DFT results

According to a collision-limit estimate on CCSD(T)//PBE0-D3(BJ), the gas-phase reaction MoF5(NMe2) → MoF5 + NMe2 (remark: not checked against measurements) has an upper-limit estimate of log10(k_∞ / s⁻¹) at T = 200 °C of -4.3, an upper-limit estimate of log10(k_∞ / s⁻¹) at T = 300 °C of -0.1 and an upper-limit estimate of log10(k_∞ / s⁻¹) at T = 400 °C of 2.9.